Calculated properties

When a surface Mo atom (bonded to 2 O and 10 Mo, and to O of the adsorbate; 1.1 Å below the adsorbate-free surface's top heavy atom) beside reacted CF3COOH (split into C2F3O2 (on Mo) and H (on Mo)) on O(2×1)/Mo(110) with threefold-hollow adsorption at θ_O = 0.5 (θ = 0.89 nm⁻²) is calculated with r2SCAN on r2SCAN+rVV10 geometries (remark: other products may be lower), the Bader effective charge of molybdenum in the ground state is 0.76 e and the atoms-in-molecules (AIM) charge on Mo with the core vacancy present and its charge counted is 0.30 e.